{"compound": "trigonal calcium zinc phosphide (CaZn2P2)", "space_group": "P-3m1", "method": "strained cells' levels (r2SCAN, without spin-orbit coupling)", "electrons' deformation potential [eV]": 4.3}
{"compound": "orthorhombic intermetallic MoBe", "space_group": "Cmcm", "method": "G₀W₀@r2SCAN", "lifetime of electrons at 2 eV by G0W0 [fs]": 13.1, "inelastic mean free path of electrons at 2 eV by G0W0 [nm]": 5.7, "inelastic mean free path of electrons at 5 eV by G0W0 [nm]": 1.6, "lifetime of holes at 2 eV by G0W0 [fs]": 11.1, "inelastic mean free path of holes at 2 eV by G0W0 [nm]": 3.2}
{"compound": "tetragonal intermetallic IrAuIn4", "space_group": "P4/mmm", "method": "DFT (r2SCAN)", "density [g/cm³]": 10.49, "energy above competing phases [meV/atom]": -18, "cohesive energy [eV/atom]": 3.67, "states at Fermi level [per eV per atom]": 0.46}
{"compound": "Sc5CN4", "space_group": "I4/m", "method": "isotropic Eliashberg theory in r2SCAN", "superconducting temperature by isotropic Eliashberg theory [K]": 0.0}
{"compound": "SrMo2O4(PO4)2", "space_group": "P21/c", "method": "DFT (r2SCAN)", "lattice thermal conductivity along a at 300 K by the Boltzmann equation in r2SCAN [W/(m K)]": 2.87, "lattice thermal conductivity along b at 300 K by the Boltzmann equation in r2SCAN [W/(m K)]": 1.39, "lattice thermal conductivity along c at 300 K by the Boltzmann equation in r2SCAN [W/(m K)]": 1.64, "free path beyond which half of the heat is carried at 300 K by the Boltzmann equation in r2SCAN [nm]": 10.4, "mean lattice thermal conductivity with one isotope of each element at 300 K by the Boltzmann equation in r2SCAN [W/(m K)]": 1.96, "share of the heat-carrying phonons' scattering that is by four-phonon collisions at 300 K by the Boltzmann equation in r2SCAN [%]": 12.4}
{"compound": "monoclinic Zr8O3N", "space_group": "C2/m", "method": "Boltzmann equation in r2SCAN", "share of the lattice thermal conductivity that is tunnelling between modes at 300 K by the Boltzmann equation in r2SCAN [%]": 1.65, "mean width of the phonons, as a share of their frequency, at 300 K by the Boltzmann equation in r2SCAN [%]": 0.93}
{"compound": "chalcopyrite MgGeP2", "method": "DFT (r2SCAN)", "computed Kane energy of the transition across the least direct gap [eV]": 0.00}
{"compound": "MgZnS2", "space_group": "Pna21", "method": "DFT (r2SCAN)", "density [g/cm³]": 3.02, "energy above competing phases [meV/atom]": 23, "cohesive energy [eV/atom]": 3.58}